- SrCd2P2 in #164: r2SCAN meta-GGA polycrystalline shear modulus in the Voigt-Reuss-Hill approximation 37.51 GPa, E_VRH 93.07 GPa, second-order elastic constant C11 120.6 GPa, second-order elastic constant C12 36.38 GPa, second-order elastic constant C13 32.29 GPa
- Pt2AgCu3 in #123: PET-OMat-S (machine-learned potential) polycrystalline shear modulus in the Voigt-Reuss-Hill approximation 52.46 GPa, E_VRH 141.4 GPa, second-order elastic constant C11 235.3 GPa, second-order elastic constant C12 105.0 GPa, second-order elastic constant C13 139.0 GPa, second-order elastic constant C33 168.2 GPa
- KTlBiH in #156: vdW-DF2 polycrystalline shear modulus in the Voigt-Reuss-Hill approximation 7.47 GPa, E_VRH 19.05 GPa, second-order elastic constant C11 34.81 GPa, second-order elastic constant C12 16.26 GPa, second-order elastic constant C13 7.28 GPa, second-order elastic constant C33 13.76 GPa
- MnFe11Ag4Pd2Ni2 in #107: PET-OMat-S (machine-learned potential) polycrystalline shear modulus in the Voigt-Reuss-Hill approximation 41.67 GPa, E_VRH 109.9 GPa, second-order elastic constant C11 130.8 GPa, second-order elastic constant C12 76.44 GPa, second-order elastic constant C13 93.95 GPa, second-order elastic constant C33 123.8 GPa